formula; symmetry; system; theory; remark; result
surface reaction Mo(NH₂)F₃(ads) → Mo(NH)F₃(ads) + H(ads) on the Mo/N-terminated (001) plane of β-Mo₂N; -; -; RPBE//rev-vdW-DF2; this method puts whole depositions too far uphill; reaction energy (each species adsorbed separately) -0.05 eV
methylated a-SiO₂ representing SiOCH, with surface densities of 2.8 nm⁻² for Si-CH₃ and 1.4 nm⁻² for OH; -; octylphosphonic acid adsorbed, 2.90 nm² supercell; transition-state theory on rev-vdW-DF2//r2SCAN+rVV10; "not checked against measurements; one patch of a glass that a learned potential made; the slab may have a lower form"; "Arrhenius activation energy of molecular desorption (250 °C) 1.29 eV; log10 of the rate constant of molecular desorption in s⁻¹ (150 °C) 5.4; log10 of the rate constant of molecular desorption in s⁻¹ (250 °C) 8.4; log10 of the rate constant of molecular desorption in s⁻¹ (350 °C) 10.4; log10 of the rate constant of molecular desorption in s⁻¹ (450 °C) 11.8"
Zr₄Al₃; P6/mmm, No. 191; Zr excess of 0.2 at.%; r2SCAN + dilute-defect thermodynamics; this method missed its lab check on diffusion in compounds; effective activation energy at 300 °C of diffusion by the Al vacancy, formation plus migration (in the basal plane) 2.39 eV
hydrogen-terminated silicon (111) surface with one H on each topmost atom; -; recoil ejection of H from the surface, outward normal impulse on an outermost hydrogen atom bound to 1 surface silicon atom, 1.15 nm² simulation cell at 0 K; HSE06 on r2SCAN geometries; the same calculation in r2SCAN missed its lab check on differences between elements' cohesive energies; frozen-atom removal energy (to take neutral H far away with every atom frozen) 3.50 eV
clean Ru(0001); -; "reaction HfCl4 → HfCl3* + Cl* at a full inhibitor layer of ethanethiol (bound by EtSH → C2H5S* + ½ H2; 6.3 per nm²), supercell area 1.57 nm², p_gas = 10 Pa"; transition-state theory on r2SCAN+rVV10; "not checked against measurements; a higher saddle may lie on the way; from a constrained structure, not a true saddle; the inhibitors move aside, over an unknown barrier; with estimated vibrations"; "log10 of the net rate per site in s⁻¹, ignoring competing reactions (150 °C) -32.5; log10 of the net rate per site in s⁻¹, ignoring competing reactions (250 °C) -26.4; log10 of the net rate per site in s⁻¹, ignoring competing reactions (350 °C) -22.3"
Si-C bond-breaking step in wet etching of low-k OSG (modeled by the Si(CH₃)₂(OH)-CH₃ cluster) by aqueous F⁻; -; extra explicit H2O: 3, etchant: 1 mol/L, pathway: direct, no adduct; LC-ωPBE-D3(BJ)/SMD//B3LYP-D4; "this method missed its lab check; the change with temperature is unreliable"; log10 of the Eyring rate per bond in s⁻¹ (80 °C, 1 mol/L of etchant) -16.2
non-crystalline InGaZnO₄ formed by cooling at 3 kelvin per picosecond; -; "O atom (bonded to 1 In, 2 Ga and 1 Zn; 3.68 Å from the defect) at interstitial H (charge +1; as a hydroxyl; nearest metals In at 2.6 Å, Zn at 2.6 Å, In at 2.6 Å, Ga at 2.7 Å and Zn at 2.9 Å)"; r2SCAN; "not checked against measurements; a learned potential made the glass; includes a lasting rearrangement of the glass; without the cell's charged background, about 0.2 eV higher per unit of positive charge; with the core hole its sign may differ"; "initial-state O 1s binding-energy shift (relative to its element's mean in the defect-free film) 0.27 eV; initial-state O 1s binding-energy shift (relative to the same atom without the defect) 0.14 eV"
monoclinic HfO2; P21/c; N on O's site next to interstitial H, charge -1, spin 1/2, on the O site with 3 Hf at a mean 2.08 Å, about C1 symmetry, nucleus: Hf with 7 O at 2.08 to 2.25 Å, 3.26 Å from the atom with the most spin; PBEsol on HSE06 geometries; "hardly checked against measurements for such a metal; this charge is never the stable one; the orbital term is left out, and may be large; the isotropic part lacks core polarization"; "isotropic ¹⁷⁷Hf hyperfine coupling a -11.1 MHz; axial ¹⁷⁷Hf hyperfine coupling b (A∥ = a + 2b) 5.10 MHz"